Crystal; Space group; Functional; Remark; Electronic density of states near the Fermi level (within about 0.4 eV) [states/eV per atom]
Mg14SiSb; Amm2; PBE; -; 0.421
thiospinel CuIr2S4; -; rVV10; doubtful; 0.506